DFT results

bare MgO(100), etch step CF3I(g) → CF3 (on 2 Mg and 1 O) + I (on 2 Mg) (CF3I breaking its C-I bond), 1.41 nm² cell
functional: r2SCAN+rVV10
I-C distance at the transition state (a bond that the reaction breaks): 2.76 Å
lower bound on the transition state's imaginary frequency: 267 cm-1